Simulation summary

Formula & System & Theory & Remark & Result \\
\hline
amorphous InGaZnO4 (cooled at 270 K/ps) & O atom (bonded to 3 In at 2.02 to 2.11 Å), defect-free, quenched sample 6 & HSE06 on r2SCAN geometries & such values missed their lab check; a learned potential made the glass & quadrupole coupling C_Q of ¹⁷O 4.83 MHz \\
a free-standing (101) film of 8 cation layers cut from polar orthorhombic (Pca21) HfO2 & polar axis c, in-plane lattice relaxed, with areas as cut, bare, faces named by its polarization as cut & r2SCAN on r2SCAN+rVV10 geometries & not checked against measurements & energy of the crystal that it was cut from relative to the bulk monoclinic (P21/c) phase 61.7 meV per cation \\
β-N$_{4}$Si$_{3}$ & hydrogen–titanium complex (H$_{\mathrm{i}}$–Ti$_{\mathrm{Si}}$), charge 0, spin 1/2, about Cs symmetry, nucleus: H with 1 N at 1.03 Å and 1 Ti at 2.32 Å, part of the defect, 2.32 Å from the atom with the most spin & HSE06 & - & principal ¹H hyperfine value (smallest in size) -0.33 MHz; principal ¹H hyperfine value (middle in size) -2.52 MHz; principal ¹H hyperfine value (largest in size) 16.6 MHz \\
clean ruthenium (0001) surface & reaction RuO4 → RuO3* + O* at a full inhibitor layer of acetic acid (bound by AcOH → C2H3O2* + ½ H2; 7.6 per nm²), cell footprint 1.57 nm² & rev-vdW-DF2//r2SCAN+rVV10 & not checked against measurements; the inhibitors move aside, over an unknown barrier & reaction energy (from the separated reactants to the adsorbed products) 0.69 eV \\